Calculated properties

Calculations on BaPbTi₂O₆ (No. 156) with r2SCAN yield an atomic volume of 12.7 A^3/atom. With r2SCANh, we obtain for TaWSi₄ (No. 22) an atomic volume of 14.0 A^3/atom.